According to r2SCAN+rVV10, Cl on S's site with added H near the interface of amorphous HfO2 on monolayer MoS2 (1.3 Å into the monolayer MoS2 from interface 1) (remark: one site in one model; the same calculation in HSE06 missed its lab check) has an E$_{t}$ − E$_{V}$ (+2/+1, ML MoS$_{2}$) of 1.35 eV and an E$_{t}$ − E$_{V}$ (+1/0, ML MoS$_{2}$) of 1.69 eV.